Calculated properties

SrGa2(SeO3)4 (P-1), no spin
functional: HSE06
volume per atom: 13.9 A^3/atom